Computed values

| crystal | space group | functional | ΔH_f [eV per atom] |
|---|---|---|---|
| Fe3Te | P63/mmc | r2SCAN meta-GGA | 0.16 |